Simulation summary

Within r²SCAN+U, BaCaVF6 (space group P-31c) is found to have a Ba 5p electron count per atom (filled states) of 5.9, a band center ε_5p − E_VBM of occupied Ba states of -13.25 eV, a V 3d electron count per atom (filled states) of 3.4, a band center ε_3d − E_VBM of occupied V states of -0.76 eV, a F 2p electron count per atom (filled states) of 5.7 and a band center ε_2p − E_VBM of occupied F states of -6.00 eV. Li3Sc3TiSe8 (space group R-3m) was studied in r2SCAN, where its Sc 3d electron count per atom (filled states) equals 1.6, its Ti 3d electron count per atom (filled states) equals 2.5, its band center ε_3d − E_VBM of occupied Ti states equals -2.66 eV, its Se 4p electron count per atom (filled states) equals 4.8 and its band center ε_4p − E_VBM of occupied Se states equals -2.41 eV. Ta2OsB2 (space group P4/mnc) was studied in r2SCAN, where its Ta 5d electron count per atom (filled states) equals 3.9, its tantalum 5d band centre (filled states only, Fermi level at zero) equals -4.02 eV, its Os 5d electron count per atom (filled states) equals 6.8, its osmium 5d band centre (filled states only, Fermi level at zero) equals -3.93 eV, its B 2p electron count per atom (filled states) equals 2.6 and its boron 2p band centre (filled states only, Fermi level at zero) equals -4.79 eV. ThCu2Ge2 (space group I4/mmm) was studied in r2SCAN, where its Ge 4s electron count per atom (filled states) equals 1.3, its germanium 4s band centre (filled states only, Fermi level at zero) equals -9.61 eV, its Ge 4p electron count per atom (filled states) equals 3.1 and its germanium 4p band centre (filled states only, Fermi level at zero) equals -3.83 eV. Mg5In (space group Cmmm) was studied in r2SCAN, where its In 5s electron count per atom (filled states) equals 1.7, its indium 5s band centre (filled states only, Fermi level at zero) equals -5.64 eV, its In 5p electron count per atom (filled states) equals 3.7 and its indium 5p band centre (filled states only, Fermi level at zero) equals -2.53 eV. ScNiSb (space group P63/mmc) was studied in r2SCAN, where its Sb 5p electron count per atom (filled states) equals 3.9 and its antimony 5p band centre (filled states only, Fermi level at zero) equals -3.56 eV. Within r2SCAN, PrCoSb2 (space group P4/nmm) is found to have a Pr 5d electron count per atom (filled states) of 2.3, a praseodymium 5d band centre (filled states only, Fermi level at zero) of -2.57 eV, a Co 3d electron count per atom (filled states) of 7.9, a cobalt 3d band centre (filled states only, Fermi level at zero) of -1.98 eV, a Sb 5s electron count per atom (filled states) of 1.6 and an antimony 5s band centre (filled states only, Fermi level at zero) of -9.67 eV. YScPt2Sb2 (space group Pm) was studied in r2SCAN, where its Y 4d electron count per atom (filled states) equals 2.2, its band center ε_4d − E_VBM of occupied Y states equals -3.13 eV, its Sc 3d electron count per atom (filled states) equals 1.8, its band center ε_3d − E_VBM of occupied Sc states equals -2.62 eV, its Pt 5d electron count per atom (filled states) equals 9.0 and its band center ε_5d − E_VBM of occupied Pt states equals -4.01 eV. Within r2SCAN, La2Sc3In4 (space group P21/c) is found to have an In 5s electron count per atom (filled states) of 1.2, an indium 5s band centre (filled states only, Fermi level at zero) of -5.40 eV, an In 5p electron count per atom (filled states) of 2.5 and an indium 5p band centre (filled states only, Fermi level at zero) of -1.38 eV. Rb2BeGeSe4 (space group Fddd) was studied in r²SCAN+rVV10, where its Rb 4p electron count per atom (filled states) equals 6.0, its band center ε_4p − E_VBM of occupied Rb states equals -10.76 eV, its Ge 4s electron count per atom (filled states) equals 1.2, its band center ε_4s − E_VBM of occupied Ge states equals -9.29 eV, its Ge 4p electron count per atom (filled states) equals 2.2 and its Se 4p electron count per atom (filled states) equals 4.7. Within r²SCAN+rVV10, CsRbVS3 (space group C2/m) is found to have a Cs 5p electron count per atom (filled states) of 6.0, a band center ε_5p − E_VBM of occupied Cs states of -8.66 eV, a Rb 4p electron count per atom (filled states) of 6.0, a band center ε_4p − E_VBM of occupied Rb states of -11.13 eV, a V 3d electron count per atom (filled states) of 3.8 and a band center ε_3d − E_VBM of occupied V states of -2.68 eV. CuInTeS (space group I212121) was studied in r²SCAN+rVV10, where its Cu 3d electron count per atom (filled states) equals 9.8, its band center ε_3d − E_VBM of occupied Cu states equals -2.07 eV, its In 5s electron count per atom (filled states) equals 1.1, its band center ε_5s − E_VBM of occupied In states equals -6.65 eV, its In 5p electron count per atom (filled states) equals 1.6 and its Te 5s electron count per atom (filled states) equals 1.7. Within r²SCAN+rVV10, Ti2IrSe6 (space group C2/m) is found to have a Ti 3d electron count per atom (filled states) of 2.7, a titanium 3d band centre (filled states only, Fermi level at zero) of -2.74 eV, an Ir 5d electron count per atom (filled states) of 7.6, an iridium 5d band centre (filled states only, Fermi level at zero) of -3.20 eV, a Se 4p electron count per atom (filled states) of 4.4 and a selenium 4p band centre (filled states only, Fermi level at zero) of -3.08 eV. Sr3PtAg (space group P21/c) was studied in r2SCAN, where its Pt 5d electron count per atom (filled states) equals 9.6, its platinum 5d band centre (filled states only, Fermi level at zero) equals -2.78 eV, its Ag 4d electron count per atom (filled states) equals 9.9 and its silver 4d band centre (filled states only, Fermi level at zero) equals -5.09 eV. Na2BaFeV2O8 (space group C2/m) was studied in r²SCAN+U, where its O 2p electron count per atom (filled states) equals 5.0 and its band center ε_2p − E_VBM of occupied O states equals -4.15 eV. KSb(PO4)2 (space group R-3) was studied in r2SCAN, where its P 3p electron count per atom (filled states) equals 1.1, its band center ε_3p − E_VBM of occupied P states equals -5.07 eV, its O 2p electron count per atom (filled states) equals 5.0 and its band center ε_2p − E_VBM of occupied O states equals -2.79 eV. Sr2La2MgRu3O12 (space group P1) was studied in r2SCAN, where its La 5d electron count per atom (filled states) equals 1.2, its lanthanum 5d band centre (filled states only, Fermi level at zero) equals -4.66 eV, its La 4f electron count per atom (filled states) equals 0.2, its lanthanum 4f band centre (filled states only, Fermi level at zero) equals -3.55 eV, its Ru 4d electron count per atom (filled states) equals 5.9 and its ruthenium 4d band centre (filled states only, Fermi level at zero) equals -4.13 eV. Within r2SCAN, Ti4Ta2In3N3 (space group C2/c) is found to have an In 5p electron count per atom (filled states) of 2.3, an indium 5p band centre (filled states only, Fermi level at zero) of -3.64 eV, a N 2p electron count per atom (filled states) of 4.1 and a nitrogen 2p band centre (filled states only, Fermi level at zero) of -6.30 eV. TiNbB2 (space group Amm2) was studied in r2SCAN, where its Ti 3d electron count per atom (filled states) equals 2.8, its titanium 3d band centre (filled states only, Fermi level at zero) equals -1.86 eV, its Nb 4d electron count per atom (filled states) equals 4.1, its niobium 4d band centre (filled states only, Fermi level at zero) equals -2.55 eV, its B 2p electron count per atom (filled states) equals 2.6 and its boron 2p band centre (filled states only, Fermi level at zero) equals -3.67 eV. LuCd2SbO6 (space group R3) was studied in r2SCAN, where its Lu 5d electron count per atom (filled states) equals 1.3, its band center ε_5d − E_VBM of occupied Lu states equals -2.93 eV, its Lu 4f electron count per atom (filled states) equals 14, its band center ε_4f − E_VBM of occupied Lu states equals -1.55 eV, its Cd 4d electron count per atom (filled states) equals 9.9 and its band center ε_4d − E_VBM of occupied Cd states equals -6.35 eV. Within r²SCAN+rVV10, C20H16N4O4 (space group P-1) is found to have a C 2p electron count per atom (filled states) of 2.5, a band center ε_2p − E_VBM of occupied C states of -6.05 eV, a H 1s electron count per atom (filled states) of 0.6, a band center ε_1s − E_VBM of occupied H states of -7.35 eV, an O 2p electron count per atom (filled states) of 4.7 and a band center ε_2p − E_VBM of occupied O states of -4.18 eV. Within r2SCAN, Sr2Au6Ga3 (space group R-3c) is found to have an Au 5d electron count per atom (filled states) of 9.7, a gold 5d band centre (filled states only, Fermi level at zero) of -4.86 eV, a Ga 4s electron count per atom (filled states) of 1.3, a gallium 4s band centre (filled states only, Fermi level at zero) of -6.95 eV, a Ga 4p electron count per atom (filled states) of 2.6 and a gallium 4p band centre (filled states only, Fermi level at zero) of -3.67 eV. RbCmP4O12 (space group C2/c) was studied in r2SCAN, where its P 3p electron count per atom (filled states) equals 1.1, its band center ε_3p − E_VBM of occupied P states equals -6.32 eV, its O 2p electron count per atom (filled states) equals 5.0 and its band center ε_2p − E_VBM of occupied O states equals -3.44 eV. germanium monosulfide (space group Fddd) was studied in r2SCAN, where its Ge 4s electron count per atom (filled states) equals 1.9, its band center ε_4s − E_VBM of occupied Ge states equals -6.94 eV, its Ge 4p electron count per atom (filled states) equals 1.8, its S 3p electron count per atom (filled states) equals 4.5 and its band center ε_3p − E_VBM of occupied S states equals -3.62 eV.